Calculated properties

1. Ca2Pd3Pt in R-3m: r2SCAN bulk modulus K 115 GPa
2. raspite (PbWO4) in P21/c: r2SCAN distance between the nearest tungsten and oxygen atoms 1.77 angstrom, distance between the nearest lead and oxygen atoms 2.34 angstrom
3. monoclinic FrAtCl4 in C2/c: r2SCAN+rVV10 computed minimum vertical gap between the valence and conduction bands 2.61 eV, computed band gap with SOC 2.52 eV, computed E_g^dir (with SOC) 2.54 eV
4. trigonal RbCdPuBr6 (rubidium cadmium plutonium bromide) in P-31c: r2SCAN+U V_zz(Rb) -1.20 ×10²¹ V/m², asymmetry parameter of the electric field gradient at Rb 0.20, Rb NQCC (absolute value) 3.87 MHz, highest nuclear quadrupole resonance frequency of rubidium 1.95 MHz, V_zz(Cd) -0.46 ×10²¹ V/m², asymmetry parameter of the electric field gradient at Cd 0.83
5. tetragonal YZrSb (yttrium zirconium antimonide) in P4/nmm: r2SCAN+rVV10 volume dependence of the magnetic moment, ∂ln m/∂ln V 1.33, incompressibility K 88.9 GPa
6. tetragonal Ba5In2As (barium indium arsenide) in I4/mcm: r2SCAN formation energy from the elements -0.7 eV per atom
7. Ni3RhZn in P21/m: r2SCAN ρ × λ (worst axis) 12.2 ×10⁻¹⁶ Ω m², transport spin polarization 53 %
8. monoclinic CrZrTe4 (chromium zirconium telluride) in P2/m: r2SCAN+rVV10 total magnetic moment per atom 0.4 μ_B/atom
9. rhombohedral Na4Cr3VSe8 (sodium chromium vanadium selenide) in R-3m: r2SCAN energy above the convex hull 2 meV atom⁻¹, crystal binding energy relative to isolated atoms 3.59 eV per atom, ρ 4.64 g cm⁻³
10. hexagonal Mg-Ru-Ga compound Mg3Ru2Ga3 in P-62m: r2SCAN V_zz(Mg) 1.87 ×10²¹ V/m², asymmetry parameter of the electric field gradient at Mg 0.31, Mg NQCC (absolute value) 9.01 MHz, highest nuclear quadrupole resonance frequency of magnesium 2.66 MHz, V_zz(Ru) -3.58 ×10²¹ V/m², asymmetry parameter of the electric field gradient at Ru 0.00
11. monoclinic Hf-Co-In compound Hf4Co2In5 in P2/m: r2SCAN Fermi-level density of states 0.28 per eV per atom
12. Y2Mg2Fe in I4/mmm: r2SCAN reflectance dip wavelength 580 nm, reflectance at the dip 56 %
13. trigonal Cs3Li2UBr9 (cesium lithium uranium bromide) in P-3m1: r2SCAN+U shifted to the HSE06 gap refractive index in the long-wavelength limit 1.75, electronic part of the relative permittivity (ε_el) 3.05, refractive index n (λ = 589 nm) 1.78, long-wavelength birefringence 0.002, 589 nm birefringence 0.003, V-number 28
14. LaAu2InAl in P4/nmm: r2SCAN reflectance dip wavelength 450 nm, reflectance at the dip 38 %
15. monoclinic Fe-Ni-Pt compound FeNi4Pt3 in C2/m: r2SCAN net magnetization 0.82 T, spin polarisation at the Fermi level -58 %
16. Mg3PdGa in Pm: r2SCAN number of electrons in occupied 4d states per Pd atom 9.6, band center ε_4d − E_F of occupied Pd states -3.38 eV, number of electrons in occupied 4s states per Ga atom 1.4, band center ε_4s − E_F of occupied Ga states -6.44 eV, number of electrons in occupied 4p states per Ga atom 3.1, band center ε_4p − E_F of occupied Ga states -2.96 eV